* clean (110) facet of W, reaction HfCl4 → HfCl3* + Cl* at a full inhibitor layer of butyl(dimethylamino)dimethylsilane (bound by SiMe2(nBu)(NMe2) → SiC8H20N* + ½ H2; 2.0 per nm²), less one molecule per cell,, 1.48 nm² slab cell, gas phase at 10 Pa: transition-state theory on rev-vdW-DF2//r2SCAN+rVV10 (remark: not checked against measurements; from a constrained structure, not a true saddle; the rate leaves out the wait in a deeper state, so may be far too fast; the top may be a constrained point on the way into the layer; with estimated vibrations) log10 of the net rate per site in s⁻¹, ignoring competing reactions (150 °C) 2.4, log10 of the net rate per site in s⁻¹, ignoring competing reactions (250 °C) 1.8, log10 of the net rate per site in s⁻¹, ignoring competing reactions (350 °C) 1.4
* second transition state for Zr–O bond cleavage in ZrF3-OZr(OH)3 (ZrO2 cluster model) by H3PO4 in aqueous solution, 3 further explicit waters, etchant at 1 mol/L, a path on which the metal first binds the new group; at this point: 2 H transfers: B3LYP-D4/C-PCM Zr-O distance (bond to the leaving group) 2.024 Å, magnitude of the imaginary frequency 633 cm-1